Formula, Case, Method, Bader charge of the reacting W atom at the transition state [e], Bader charge of the reacting Hf atom at the transition state [e]
bare W(110), "reaction [C8H20NSi]* + HfCp(NMe2)3 → NMe2* + [C8H20NSi]Hf(C5H5)(NMe2)2* (HfCp(NMe2)3 = (cyclopentadienyl)tris(dimethylamido)hafnium) at a full inhibitor layer of butyl(dimethylamino)dimethylsilane (bound by SiMe2(nBu)(NMe2) → SiC8H20N* + ½ H2; 2.0 per nm²), less one molecule per cell,, 1.48 nm² cell", r2SCAN+rVV10, 0.42, 2.22